Computed values

A neutral copper interstitial defect (Cu_i) in BaRuSbO6 in P312 (supercell size: 27 atoms) was studied in PBE0 (remark: doubtful), where its calculated widest gap near the Fermi level equals 1.152 eV.
Within PBEsol, the (11-20) face of Zr2VC in P6_3/mmc (8.0 Å thick film) is found to have a density of states within about 0.2 eV of the Fermi level of 0.943 states/eV per atom and a largest spin moment on one atom of 0.000 μB.
Ge4SeTeS2 in Pm was studied in HLE16, where its median energy of the optical transitions equals 1.838 eV.
U4Co3PtSn2 in Amm2 was studied in r2SCAN+SOC (remark: doubtful), where its magnetic moment equals 0.23 μB/atom.
Ga2BN2P in Imm2 was studied in r2SCAN+rVV10, where its volume equals 11.5 Å³/atom.
Within r2SCAN+SOC, Rh substituting for Pt in Pt2Si in I4/mmm (1 in 16) (remark: doubtful: the cell's symmetry or starting geometry may have kept it from a lower structure) is found to have a density of states within about 0.4 eV of the Fermi level of 0.379 states/eV per atom.
Within r2SCAN, Al substituting for Mg in Mg3Pd2Ag3 in P-62m (1 in 9) is found to have a density of states within about 0.4 eV of the Fermi level of 0.312 states/eV per atom.
A neutral zirconium interstitial (Zr_i) in K2ZrTaO6 in Fm-3m (relative to the pure elements, supercell of 40 atoms) was studied in r2SCAN+SOC (remark: doubtful: it includes the strain energy of another functional's geometry), where its formation energy equals -8.76 eV.
Within HSE06, a neutral phosphorus interstitial (P_i) in InGa5Al2P8 in Pm (supercell size: 32 atoms) is found to have a calculated widest gap near the Fermi level of 0.530 eV and a calculated gap between filled and empty levels of 0.000 eV.
The (110) face of Sc3AgIn2 in P4/mmm (9.5 Å thick film) was studied in r2SCAN, where its mean distance to the nearest neighbour equals 2.950 Å, its distance between the film's outermost nuclei equals 7.409 Å and its shortest distance between two atoms equals 2.778 Å.
Within r2SCAN+D3(BJ), an ultrathin sheet of TaMo3S4Se4 in Pm (1-layer) is found to have a calculated band gap of 0.00 eV.
The (100) surface of AgSn5Sb4 in I4/mmm (12.0 Å film) was studied in r2SCAN, where its calculated band gap equals 0.00 eV.
A neutral tin vacancy (VSn) (next to 3 Se) in Sn2SSe in R3m (supercell size: 28 atoms) was studied in HISS, where its calculated gap between filled and empty levels equals 0.000 eV.
The (010) face of Y2LuScO6 in P2_1/c (10.9 Å thick film) was studied in HSE06, where its electron affinity equals 1.71 eV.
Y3AuZn2AlGa2 in Amm2 was studied in BEEF-vdW, where its volume equals 20.6 Å³/atom.
Within HSE06, a (001) film of YAuSi (about 12 Å thick (on the ordered crystal's own axes), with La for the outermost Y) is found to have a calculated band gap of 0.00 eV.